Simulation summary

Hf substituting for one Mo atom at a depth of 5.2 Å in Mo(111) by rev-vdW-DF2 -> h_Hf above the clean-surface top atomic plane -5.14 Å, off-centre displacement of the hafnium atom 0.06 Å, nearest-neighbor Hf–Mo distance 2.70 Å, AIM atomic charge q_Hf 0.99 e, maximal displacement magnitude among host atoms 0.08 Å